Simulation summary

Crystal	Symmetry	System	Theory	Remark	Result
isolated neutral Ne–Os atom pair	-	lowest electronic state found, relative to the separated-atom limit	scalar-relativistic ωB97M-V	not checked against measurements; lacks spin-orbit coupling, which matters here	interaction energy (2.6 Å apart) 0.244 eV; interaction energy (2.8 Å apart) 0.124 eV; interaction energy (3 Å apart) 0.057 eV
gas-phase ion-pair formation e⁻ + CrCp → Cr⁺ + Cp⁻ + e⁻	-	-	ωB97M-V//ωB97X-D3(BJ)	not checked against measurements	thermochemical threshold energy at 0 K 7.49 eV
the gas-phase reaction TiCp(NMe2)3 + HF → TiCpF(NMe2)2 + HNMe2	-	-	r2SCAN-D4//PBE0-D3(BJ)	not checked against measurements; the reactants first form a complex; the barrier from the reactants' complex may be much higher	activation enthalpy at 298 K (one step, from separated reactants) -40.2 kJ/mol
a-InGaZnO (In:Ga:Zn = 2:2:1)	-	O atom (of a hydroxyl; neighbours Ga at 1.93 Å (which has 4 O), Zn at 2.05 Å (4 O), In at 2.24 Å (6 O); H at 0.980 Å; 0.98 Å from the defect) at interstitial H (charge +1; as a hydroxyl; nearest metals Ga at 2.4 Å, Zn at 2.6 Å, In at 2.7 Å, Ga at 2.8 Å and In at 2.9 Å)	r2SCAN meta-GGA	such values missed their lab check; a learned potential made the glass	quadrupole coupling C_Q of ¹⁷O -5.01 MHz; field-gradient asymmetry η 0.33
gas-phase reaction Nb(N(CH3)2)5 → NbH(N(CH3)2)4 + CH3NCH2	-	-	CCSD(T)//PBE0-D3(BJ)	not checked against measurements	reaction enthalpy at 298 K 159.0 kJ/mol
MgO with a hydroxylated (111) face carrying bridging OH at an areal density of 13.1 nm⁻²	-	surface Mg atom (bonded to 5 O, and to O of the adsorbate; 1.1 Å below the adsorbate-free surface's top heavy atom; one of 3 alike) beside the adsorbed product of the step OH* + CF3COOH → O2CCF3* + H2O, surface coverage 1.09 nm⁻²	r2SCAN ΔSCF on r2SCAN+rVV10 geometries	its lab check passed, but had no case like this; the product may have lower forms	core-level Mg 2p3/2 binding-energy shift (relative to the substrate's own line) 0.41 eV; initial-state part of the Mg 2p3/2 shift (relative to the substrate's own line) 0.25 eV; final-state (screening) part of the Mg 2p3/2 shift (relative to the substrate's own line) 0.16 eV
4H-SiC	P63mc	Pb on C's site, 4H polytype, hexagonal (h) C site, neutral, 1e20 defects/cm³, averaged over directions	PBEsol (partly with r2SCAN force constants) + T-matrix and Boltzmann transport	the same calculation in r2SCAN missed its lab check; from a small supercell, whose images affect the defect strongly	lattice thermal conductivity at 200 K 148 W/(m K); lattice thermal conductivity at 400 K 97.2 W/(m K); lattice thermal conductivity at 600 K 74.1 W/(m K)
OSG (SiCOH) with one methyl group per Si atom (modeled as Si22C22O33H66)	-	reaction Si-O + NH3 → Si-NH2 + H-O of one molecule with one Si-O bond, mean from a sample of 3 typical bonds	r2SCAN+rVV10	this method missed its lab check on reaction energies; the glass is a bond-switching model	reaction energy (from the free gas and the empty glass, negative if favourable) 0.48 eV
model Ru native oxide: disordered RuO2 overlayer on Ru(0001), 3.8 OH per nm²	-	reaction [C4H9S]* + Ru(tmm)(CO)3 → [C4H9S]Ru(tmm)(CO)2* + CO (Ru(tmm)(CO)3 = tricarbonyl(trimethylenemethane)ruthenium) at a full inhibitor layer of butanethiol (bound by BuSH + OH* → C4H9S* + H2O; 3.8 per nm²), less one molecule per cell,, in-plane cell area 1.57 nm²	rev-vdW-DF2//r2SCAN+rVV10	not checked against measurements; an unconfirmed saddle; its electronic state is in doubt; one patch of a glass that a learned potential made; the reference layer relaxed to a lower form	transition-state energy (relative to the separated reactants) 1.59 eV; activation barrier (from the adsorbed state) 2.09 eV
bare Cu(111) surface	-	reaction [C5H7O2]* + Hf(NMe2)4 → NMe2* + [C5H7O2]Hf(NMe2)3* (Hf(NMe2)4 = tetrakis(dimethylamido)hafnium) at a full inhibitor layer of acetylacetone (enol) (bound by Hacac → C5H7O2* + ½ H2; 2.7 per nm²), in-plane cell area 1.48 nm²	rev-vdW-DF2//r2SCAN+rVV10	not checked against measurements; an unconfirmed saddle; includes a rearrangement of the surface	activation barrier (from the adsorbed state) 0.81 eV
an adlayer of Cp on Al-terminated θ-CuAl2(001)	-	1.83 nm² cell	rev-vdW-DF2	not checked against measurements	mean formation energy per adsorbate (0.5 per nm², against CH4(g) and H2(g)) 4.99 eV; mean formation energy per adsorbate (1.1 per nm², against CH4(g) and H2(g)) 5.06 eV; mean formation energy per adsorbate (1.6 per nm², against CH4(g) and H2(g)) 5.05 eV; mean formation energy per adsorbate (2.2 per nm², against CH4(g) and H2(g)) 5.03 eV; mean formation energy per adsorbate (2.7 per nm², against CH4(g) and H2(g)) 5.02 eV; mean formation energy per adsorbate (3.8 per nm², against CH4(g) and H2(g)) 5.40 eV
amorphous indium-gallium oxide (1:1 In:Ga)	-	O atom (bonded to 1 In and 2 Ga; 2.99 Å from the defect) at an O vacancy holding one H (charge -1; as H on metal; the missing O was bonded to 1 In and 2 Ga; nearest metals Ga at 1.9 Å, Ga at 2.1 Å, In at 2.2 Å, In at 3.5 Å and Ga at 3.7 Å)	r2SCAN meta-GGA	not checked against measurements; a learned potential made the glass; metals trap two of the electrons, and in HSE06 such forms are almost never as stable as charge +1; without the cell's charged background, about 0.2 eV higher per unit of positive charge; with the core hole its sign may differ	initial-state O 1s binding-energy shift (relative to its element's mean in the defect-free film) -0.30 eV; initial-state O 1s binding-energy shift (relative to the same atom without the defect) -0.10 eV
interstitial Ba atom in fluorinated silicate glass (SiOF) containing 7% F	-	Fermi energy at midgap	r2SCAN meta-GGA	not checked against measurements; the glass is a bond-switching model	most stable charge state 2 e
heavily molybdenum-doped β-Ga2O3 (C2/m) with dopants occupying 8.33% of the gallium sites (3.2×10²¹ atoms/cm³)	-	periodic neutral impurity centers, 6 O in the first coordination shell, pristine r2SCAN lattice vectors, non-SOC calculation	r2SCAN meta-GGA	not checked against measurements; other states lie between the host-like edges	calculated change in the band gap on doping (between the host-like band edges) 0.325 eV
an isolated pair of neutral F and Mg atoms	-	lowest electronic state found, relative to the separate atoms	scalar-relativistic PBE0	not checked against measurements	interaction energy (0.1 Å apart) 8214.3 eV; interaction energy (0.15 Å apart) 4260.1 eV; interaction energy (0.2 Å apart) 2577.1 eV; interaction energy (0.25 Å apart) 1675.5 eV; interaction energy (0.3 Å apart) 1122.8 eV; interaction energy (0.35 Å apart) 769.5 eV
first intermediate in the aqueous cleavage of the Si-Si bond of SiH2F-SiH3 (a cluster model of silicon) by F⁻	-	3 further explicit waters, etchant at 1 mol/L, associative path; at this point: adduct	ωB97M-V/SMD//B3LYP-D4	-	Si-Si Wiberg bond order (bond to the leaving group) 0.95; intrinsic atomic orbital charge on the central Si 0.95 e; intrinsic atomic orbital charge on the leaving Si 0.30 e